clean W(110), Si atom (in SiH; bonded to H, and to 4 W of the surface) of reacted SiH2Cl2 (split into SiH2 (on W) and 2 × Cl (on W)), coverage 0.88 per nm² / r2SCAN+rVV10 (remark: other products may be lower) / internuclear distance of the silicon-hydrogen bond 1.49 angstrom / min. Si-W bond length (to surface) 2.46 angstrom / longest Si–W bond length to the surface 3.05 angstrom / height above the topmost non-hydrogen atom of the adsorbate-free surface 1.9 angstrom
Ir(111), with a quarter layer of O in fcc hollows (2×2), Si atom (in H4NSi3; bonded to H and N, and to O and Ir of the surface) of reacted trisilylamine (split into H4NSi3 (on Ir and O) and 5 × H (on Ir)), coverage 0.98 per nm² / r2SCAN+rVV10 (remark: other products may be lower) / internuclear distance of the silicon-hydrogen bond 1.48 angstrom / internuclear distance of the silicon-nitrogen bond 1.81 angstrom / r(Si_ads–O_surf) 1.61 angstrom / r(Si_ads–Ir_surf) 2.40 angstrom / height above the topmost non-hydrogen atom of the adsorbate-free surface 1.0 angstrom
H-terminated Si<sub>0.5</sub>Ge<sub>0.5</sub>(100)-(2×1) (one H per dimer atom), surface Si atom (bonded to H, Si and Ge, and to Br of the adsorbate; level with the adsorbate-free surface's top heavy atom) beside reacted Br2 (split into Br (on Ge) and Br (on Si)), coverage 0.82 per nm² / r2SCAN+rVV10 (remark: one random arrangement of the alloy; other products may be lower) / internuclear distance of the silicon-hydrogen bond 1.49 angstrom / d(Si–Si) 2.36 angstrom / internuclear distance of the silicon-germanium bond 2.40 angstrom / surface–adsorbate Si–Br bond length 2.24 angstrom
clean RuAl(110) slab, Si atom (in SiH; bonded to H, and to 2 Ru of the surface) of reacted SiH2 (split into SiH (on Ru) and H (on Ru)), coverage 1.00 per nm² / r2SCAN+rVV10 (remark: other products may be lower) / internuclear distance of the silicon-hydrogen bond 1.50 angstrom / r(Si_ads–Ru_surf) 2.27 angstrom / height above the topmost non-hydrogen atom of the adsorbate-free surface 1.8 angstrom
NiSi(010) (clean surface, Pnma indexing, b = shortest axis), Si atom (in ClH2Si; bonded to 2 H and Cl, and to Si of the surface) of reacted SiH2Cl2 (split into ClH2Si (on Ni and Si) and Cl (on Si)), coverage 0.89 per nm² / r2SCAN+rVV10 (remark: the thin slab distorts; the surface is metastable, as it has a lower form; other products may be lower) / internuclear distance of the silicon-hydrogen bond 1.48 angstrom / internuclear distance of the silicon-chlorine bond 2.15 angstrom / Si–Si bond length to the surface 2.32 angstrom / height above the topmost non-hydrogen atom of the adsorbate-free surface 2.4 angstrom
adsorbate-free (111) surface of CoSi<sub>2</sub> with Si/Co/Si as its top three atomic layers, Si atom (in H7NSi3; bonded to 3 H and N) of reacted trisilylamine (split into H7NSi3 (on Co and Si), H (on Co) and H (on Co and Si)), coverage 0.91 per nm² / r2SCAN+rVV10 (remark: other products may be lower) / internuclear distance of the silicon-hydrogen bond 1.48 angstrom / internuclear distance of the silicon-nitrogen bond 1.78 angstrom / height above the topmost non-hydrogen atom of the adsorbate-free surface 3.0 angstrom
Si(100)-(2×1), with one H on each dimer atom, surface Si atom (bonded to H and 2 Si, and to Sn of the adsorbate; level with the adsorbate-free surface's top heavy atom) beside reacted SnCl4 (split into Cl3Sn (on Si) and Cl (on Si)), coverage 0.85 per nm² / r2SCAN+rVV10 (remark: other products may be lower) / internuclear distance of the silicon-hydrogen bond 1.50 angstrom / d(Si–Si) 2.35 angstrom / surface–adsorbate Si–Sn bond length 2.58 angstrom
clean TiN(100) slab, Si atom (bonded to H and 3 C) of intact adsorbed SiHMe3, coverage 0.86 per nm² / r2SCAN+rVV10 / internuclear distance of the silicon-hydrogen bond 1.50 angstrom / internuclear distance of the silicon-carbon bond 1.87 angstrom / height above the topmost non-hydrogen atom of the adsorbate-free surface 3.1 angstrom
bare (001) surface of C54-TiSi<sub>2</sub>, surface Si atom (bonded to H, 2 Si and 4 Ti; level with the adsorbate-free surface's top heavy atom) beside reacted SiHMe3 (split into C3H9Si (on Si and Ti) and H (on Si and Ti)), coverage 0.64 per nm² / r2SCAN+rVV10 (remark: the thin slab distorts; the surface is metastable, as it has a lower form; other products may be lower) / internuclear distance of the silicon-hydrogen bond 1.67 angstrom / shortest Si–Si bond length 2.52 angstrom / longest Si–Si bond 2.58 angstrom / distance from Si to its nearest bonded Ti neighbour 2.61 angstrom / maximum bond distance r<sub>max</sub>(Si–Ti) 2.98 angstrom
amorphous Al2O3 with 7.2 OH per nm², Si atom (in Cl2HSi; bonded to H and 2 Cl, and to O of the surface) of reacted SiHCl3 (split into Cl2H2OSi (with OH from the slab, with no bond to the surface) and Cl (on Al)), coverage 0.90 per nm² / r2SCAN+rVV10 (remark: one small patch, and a learned potential made the glass; the surface is metastable, as it has a lower form; other products may be lower) / internuclear distance of the silicon-hydrogen bond 1.46 angstrom / distance from Si to its nearest bonded Cl neighbour 2.03 angstrom / maximum bond distance r<sub>max</sub>(Si–Cl) 2.08 angstrom / r(Si_ads–O_surf) 1.63 angstrom / height above the topmost non-hydrogen atom of the adsorbate-free surface 0.4 angstrom
Mo(110) surface with a 1/2 ML (2×1) oxygen overlayer in threefold sites, Si atom (in Cl2HSi; bonded to H and 2 Cl, and to O of the surface) of reacted SiHCl3 (split into Cl2HSi (on O) and Cl (on Mo)), coverage 0.89 per nm² / r2SCAN+rVV10 (remark: other products may be lower) / internuclear distance of the silicon-hydrogen bond 1.46 angstrom / distance from Si to its nearest bonded Cl neighbour 2.03 angstrom / maximum bond distance r<sub>max</sub>(Si–Cl) 2.04 angstrom / r(Si_ads–O_surf) 1.65 angstrom / height above the topmost non-hydrogen atom of the adsorbate-free surface 1.9 angstrom
clean NiAl(110) slab, Si atom (bonded to H and 3 N) of intact adsorbed SiH(NMe2)3, coverage 1.08 per nm² / r2SCAN+rVV10 (remark: at best metastable, as a reacted form is lower) / internuclear distance of the silicon-hydrogen bond 1.47 angstrom / distance from Si to its nearest bonded N neighbour 1.71 angstrom / maximum bond distance r<sub>max</sub>(Si–N) 1.78 angstrom / height above the topmost non-hydrogen atom of the adsorbate-free surface 3.1 angstrom